DFT results

Crystal & Space group & Method & Density of states within about 0.2 eV of the Fermi level [states/eV per atom] \\
\hline
trigonal zinc nitride Zn$_{6}$N & P$\bar{3}$1m & TM & 0.339 \\